Simulation summary

r2SCAN+rVV10 with HSE06 band edges predicts that trigonal La2O3 (0001)/Ca5P3O12F (11-20) has a valence offset (film less substrate) of 1.71 eV and a conduction offset (film less substrate) of -0.56 eV.
r2SCAN+rVV10 gives cubic HfO2 (111) on a Li2CeP2 (0001) substrate a work of separation of 0.58 J/m², a shortest distance across of 1.89 Å and an interface dipole of 0.37 eV.
r2SCAN+rVV10 with HSE06 band edges gives P63mc CdSe(10-10) on P-3m1 BaMg2As2(10-11) a valence offset (film less substrate) of -0.62 eV and a conduction offset (film less substrate) of -0.74 eV.
r2SCAN+rVV10 with HSE06 band edges predicts that a film of MnAs (10-10) on Ca2SnO4 (101) (remark: this method failed a lab check: a barrier's change between two metals on one substrate) has an electron barrier of 1.30 eV and a hole barrier of 3.18 eV.
r2SCAN+rVV10 predicts that Ni(111) on MoN(10−10) (δ-MoN structure) has a work of separation of 3.01 J/m², a work of adhesion (at most twice the metal's surface energy) of 3.01 J/m², a contact angle of 77 degrees and a spacing of 1.61 Å.
r2SCAN+rVV10 with HSE06 band edges gives CdSiAs2 (110)/ZnCN2 (100) a valence offset (film less substrate) of 2.00 eV and a conduction offset (film less substrate) of -1.46 eV.
r2SCAN with hybrid band edges predicts that a-Hf0.8In0.2O1.9 deposited on GaN (remark: a learned potential made the glass) has a hole barrier of 1.188 eV.
r2SCAN+rVV10 with dielectric-dependent hybrid r2SCAN band edges gives F-43m GaSb(110) on P-4m2 InGaSb2(100) [zincblende (110)] (remark: not checked against measurements) a valence offset (film less substrate) of -0.11 eV and a conduction offset (film less substrate) of 0.41 eV.